First-principles data

compound; symmetry; case; method; remark; mean lateral strain ε_lat [%]
HfZrO₄ (hafnium zirconate); I4₁/a; +1% axial strain in the [001] direction; PBE; -; -0.094
In₃Ga₂P₅; R3m; -1.5% axial strain in the [112̄0] direction; PBEsol; -; 0.385
Sn5Se2Te3; R-3m; -1.2% uniaxial strain along [0001]; r2SCAN; -; 0.411
ZrHfGeN; R3m; -3% uniaxial strain along [0001]; PBEsol; -; 1.192
LiZnP; F-43m; +1% uniaxial strain along [001]; PBEsol; doubtful; -0.249
ZrSiC₂; P6₃mc; -2.25% axial strain in the [0001] direction; r2SCAN; -; 0.607
MoCrB₄; P6/mmm; +1.5% axial strain in the [11̄00] direction; PBE; -; -0.368
In5GaP6; P3m1; -1.5% uniaxial strain along [0001]; PBEsol; -; 0.364
Zn4S3Se; P3m1; +1% uniaxial strain along [11-20]; PBEsol; -; -0.301
NiCu9; P-6m2; +2% uniaxial strain along [11-20]; PBEsol; -; -0.607
L10 NiFe; -; -1.5% axial strain in the [001] direction; PBE; -; 0.500
Ru₂RhNiAl₄; R3̄m; -2% axial strain in the [0001] direction; PBE; -; 0.493
WVS₂Se₂; P6̄m2; -1% axial strain in the [11̄00] direction; PBE+D3(BJ); -; 0.194
Sc₂AlN₃; I4/mmm; +3% axial strain in the [110] direction; PBE; -; -0.655
Ga₂AlP₃; P3m1; +1.2% axial strain in the [11̄00] direction; PBEsol; -; -0.286
WGe₂ (tungsten digermanide); I4/mmm; -0.75% axial strain in the [001] direction; PBEsol; -; 0.151
6H-zinc monosulfide; P6₃mc; -4.5% axial strain in the [0001] direction; PBE; -; 1.123
LaMn₂Li₃; P6/mmm; -1.2% axial strain in the [11̄00] direction; PBEsol; -; 0.334
hcp zirconium; -; +1% axial strain in the [112̄0] direction; PBE; -; -0.310
1T-SnSSe; -; +2.4% axial strain in the [112̄0] direction; PBE+D3(BJ); -; -0.774
Mg₂ZnO₃; P3̄m1; +0.8% axial strain in the [0001] direction; r2SCAN; -; -0.153
W₆ZnSiSe₆; P6̄; +0.75% axial strain in the [0001] direction; PBE; -; -0.251
InGaCuO₄; R3m; -1% axial strain in the [0001] direction; PBEsol; -; 0.380
GaB₃As₂Sb₂; P3m1; -0.8% axial strain in the [0001] direction; PBEsol; -; 0.100